We ran GGA-PBEsol on a Se dopant on a N site in tetragonal titanium nitride TiN (#139) (biaxial ε∥ = -0.75% on (001), doping level 1/16) and found that its energy of substitution is 5.99 eV.

We ran PET-MAD-S 1.6 (machine-learned potential) on In substituting for Si in NiSi2 (Fm-3m) (1 in 16) and found that its energy of substitution is 0.99 eV.

When a Hg dopant on an In site in 3R-CuInO₂ (substituted fraction x = 1/7) is calculated with GGA-PBEsol (remark: doubtful), the energy of substitution is 3.54 eV.

When a Pb dopant on an Al site (next to 10 Al and 2 Mo) in monoclinic intermetallic MoAl₅ (#15) (substituted fraction x = 1/30) is calculated with LDA (remark: doubtful: it includes the strain energy of another functional's geometry), the energy of substitution is 2.28 eV.

We ran LDA on a Pb dopant on a Sc site (site 1 of 2) in monoclinic ordered Sc₀.₆In₀.₄N (#12) (substituted fraction x = 1/9) (remark: doubtful: it includes the strain energy of another functional's geometry) and found that its energy of substitution is 7.15 eV.

When a F dopant on an O site (next to 2 Mg) in orthorhombic MgSn₄GeO₆ (#25) (substituted fraction x = 1/12) is calculated with LDA (remark: doubtful: it includes the strain energy of another functional's geometry), the energy of substitution is -0.27 eV.

We ran GGA-PBEsol on In substituting for Si (site 1 of 2) in HfSnSi2O8 (I-4m2) (1 in 6) and found that its energy of substitution is 7.62 eV.

We ran PET-MAD-S 1.6 (machine-learned potential) on a Sb dopant on a S site (next to 3 Nb) in trigonal NbSnS₂Se₂ (#156) (substituted fraction x = 1/8) (remark: doubtful: it includes the strain energy of another functional's geometry) and found that its energy of substitution is 1.98 eV.

We ran GGA-PBEsol on P substituting for Sn in alpha-Sn (Fd-3m) (1 in 32) (remark: doubtful) and found that its energy of substitution is 0.52 eV.

We ran PET-OMAD-S (machine-learned potential) on a Ge dopant on a Si site (site 1 of 2) in monoclinic platinum palladium silicide PtPdSi₂ (#11) (-3% biaxial strain in the (010) plane (indexed on the ordered cell), 1 in 16) and found that its energy of substitution is 0.39 eV.

When a Mg dopant on a Li site in tetragonal LiBGeO₄ (#82) (biaxial ε∥ = -1.2% on (001), doping level 1/8) is calculated with r²SCAN, the energy of substitution is 2.13 eV.

When a B dopant on a C site in rhombohedral titanium niobium carbide TiNbC₂ (#166) (substituted fraction x = 1/14) is calculated with LDA (remark: doubtful: it includes the strain energy of another functional's geometry), the energy of substitution is 0.48 eV.

We ran r²SCAN on a Cs dopant on a K site in tetragonal ordered K₀.₅Na₀.₅MgF₃ (#123) (substituted fraction x = 1/4) and found that its energy of substitution is 0.76 eV.

When an Al dopant on a Be site in antifluorite Be₂B (substituted fraction x = 1/32) is calculated with GGA-PBE, the energy of substitution is -0.03 eV.

We ran GGA-PBE on a Ga dopant on a Ge site in rhombohedral perovskite CsGeBr₃ (substituted fraction x = 1/7) (remark: doubtful: it includes the strain energy of another functional's geometry) and found that its energy of substitution is 0.16 eV.

When a Cu dopant on a Cd site in cubic ordered Zn₀.₇₅Cd₀.₂₅Se (#215) (substituted fraction x = 1/4) is calculated with PET-OMAD-S (machine-learned potential), the energy of substitution is 1.07 eV.